{"compound": "ZnO (P63mc) with Bi on 1.39% of the Zn sites (5.9×10²⁰ cm⁻³)", "system": "periodic array of neutral dopants, at the undoped r2SCAN lattice", "method": "r2SCAN", "remark": "the same calculation in HSE06 missed its lab check", "Δm*_opt/m*_opt due to SOC (rigid-band undoped host, same electron count) [%]": 0.0}
{"compound": "chlorine-doped 2H-WSe2 (P63/mmc) at a doping level of 3.2×10²⁰ atoms/cm³ (1% Se-site substitution)", "system": "bulk layered crystal, periodic array of neutral dopants, at the undoped r2SCAN+rVV10 lattice", "method": "r2SCAN on r2SCAN+rVV10 geometries", "remark": "the same calculation in HSE06 missed its lab check", "Δm*_opt/m*_opt due to SOC (rigid-band undoped host, same electron count) [%]": 3}
{"compound": "ZnSe (F-43m) with N on 3.12% of the Se sites (6.9×10²⁰ cm⁻³)", "system": "periodic array of neutral dopants, at the undoped r2SCAN lattice", "method": "r2SCAN", "remark": "the same calculation in HSE06 missed its lab check", "spin-orbit correction to the optical mass of the rigid-band host at equal hole concentration [%]": 22}
{"compound": "I-substituted ZnSe (F-43m, 3.12% I occupancy on the Se site, 6.9×10²⁰ cm⁻³)", "system": "periodic array of neutral dopants, at the undoped r2SCAN lattice", "method": "r2SCAN", "remark": "the same calculation in HSE06 missed its lab check", "Δm*_opt/m*_opt due to SOC (rigid-band undoped host, same electron count) [%]": 0.0}
{"compound": "Cd-substituted GaSb (F-43m, 1.56% Cd occupancy on the Ga site, 2.7×10²⁰ cm⁻³)", "system": "periodic array of neutral dopants, at the undoped r2SCAN+rVV10 lattice", "method": "r2SCAN", "remark": "the same calculation in HSE06 missed its lab check", "spin-orbit correction to the optical mass of the rigid-band host at equal hole concentration [%]": 24}
{"compound": "MgZnO2 (Pmc2₁) with Nb replacing 3.12% of the Mg atoms, a dopant density of 6.6×10²⁰ cm⁻³", "system": "ordered alloy, periodic array of neutral dopants, at the undoped r2SCAN lattice", "method": "r2SCAN", "remark": "the same calculation in HSE06 missed its lab check", "Δm*_opt/m*_opt due to SOC (rigid-band undoped host, same electron count) [%]": 0.0}
{"compound": "O-doped InN (P63mc, 6.25% of N sites substituted, 2.0×10²¹ cm⁻³)", "system": "periodic array of neutral dopants, at the undoped r2SCAN lattice", "method": "r2SCAN", "remark": "the same calculation in HSE06 missed its lab check", "Δm*_opt/m*_opt due to SOC (rigid-band undoped host, same electron count) [%]": 0.0}